r2SCAN gives Ti at the Rh(111)/N-terminated wurtzite AlN(000-1) coincidence interface (most stable site, one solute atom per 0.75 nm², matched at 4:3 surface cells, rotated by 30°, AlN strained by -0.1% and -0.1%) (remark: an idealized interface, with no sites tried inside the AlN) a shortest Ti-N distance from the solute of 2.26 Å, a shortest Ti-Rh distance from the solute of 2.58 Å, a shortest Ti-Al distance from the solute of 2.81 Å, a Bader charge of the Ti solute of 1.68 e and a Voronoi volume of the Ti solute of 12.9 Å³.